DFT results

When TiV3 in Cmmm is calculated with HSE06, the atomic volume is 14.1 A^3/atom.

When CuAg7 in Fmmm is calculated with LDA, the D(E) averaged from about 0.2 eV below to about 0.2 eV above E_F is 0.267 states/eV per atom.

When Zr2TaIr in P42/mmc is calculated with r²SCAN+rVV10+SOC, the E_f is -0.47 eV per atom.

We ran v2-sregTM on Rh2CuAl in P4/mmm and found that its D(E) averaged from about 0.2 eV below to about 0.2 eV above E_F is 0.979 states/eV per atom and its ⟨v_F⟩ is 2.863 10⁵ m/s.

We ran r2SCAN on Sc4PSb3 in Cmmm and found that its unit-cell parameter a is 8.174 Å, its b-axis length is 11.51 Å, its c lattice constant is 4.044 Å, its density is 5.029 g/cm³ and its average nearest-neighbor distance is 2.815 Å.

When ordered Sr2Sb0.75As0.25 in Amm2 is calculated with MACE-MPA-0 (machine-learned potential), the G_H is 17.85 GPa, the VRH-averaged elastic modulus E is 44.06 GPa, the Γ-point frequency of the computational cell's topmost phonon branch is 131.5 cm⁻¹, the mixing energy relative to Sr2Sb and Sr2As in the I4/mmm structure is 6.691 meV atom⁻¹, the Poisson's ratio ν_H in the Hill approximation is 0.234 and the longitudinal wave speed c_L in a polycrystal is 3.460 km s⁻¹.

When C49 HfGe2 (biaxial ε_∥ = +1.5%, (001) plane) is calculated with r²SCAN+D3(BJ)-ATM, the D(E) averaged from about 0.2 eV below to about 0.2 eV above E_F is 0.280 states/eV per atom, the strain energy is 5.190 meV atom⁻¹ and the average of the two in-plane principal stresses (tension taken as positive) is 3.059 GPa.

We ran HSE06 on SrCa2NAs in P4/mmm (on the lattice of SrCa2NSb) (remark: without LO-TO splitting) and found that its highest Γ-point phonon frequency is 327 cm⁻¹.

We ran PBEsol+DMFT on Cu4AgTi in F-43m and found that its largest long-lived d-shell local moment in the paramagnetic state is 0.303 Bohr magnetons, its maximum equal-time d-shell moment is 1.714 Bohr magnetons and its ratio of the quasiparticle effective mass to the band mass is 1.150.

When AlY2Cu3O6 in C2/m is calculated with optPBE-vdW, the atomic volume is 13.8 A^3/atom.

When HfSn2GeN4 in Cm is calculated with r²SCAN+D3(BJ)-ATM (remark: without LO-TO splitting), the highest Γ-point phonon frequency is 793 cm⁻¹.

We ran HSE06 on BeCuF4 in P21/c and found that its density is 4.268 g/cm³, its unit-cell parameter a is 5.052 Å, its b-axis length is 4.537 Å, its c lattice constant is 5.432 Å, its conventional unit cell angle β is 111.8 degrees and its mean interatomic distance between beryllium and its 6 nearest neighbouring atoms is 1.814 Å.